DFT results

According to HSE06 on r²SCAN geometries, an O atom (neighbours Ga at 1.85 Å (which has 4 O), In at 2.08 Å (5 O), In at 2.19 Å (4 O); 3.0 Å from the defect) at an O vacancy holding one H (charge 0; as H on metal; the missing O was bonded to 2 In and 1 Ga; nearest metals In at 1.9 Å, Ga at 2.0 Å, In at 2.2 Å, Zn at 3.9 Å and Zn at 3.9 Å) in amorphous InGaZnO4 of low density (5.53 g/cm³) (remark: not checked against measurements; a learned potential made the glass; this form is never the stable one in HSE06) has a ¹⁷O isotropic hyperfine coupling constant of -66.9 MHz, a ¹⁷O hyperfine principal value (smallest in magnitude) of -57.1 MHz, a principal value of A(¹⁷O) with the second-largest magnitude of -57.2 MHz and a ¹⁷O HFC tensor principal value of greatest magnitude of -86.3 MHz.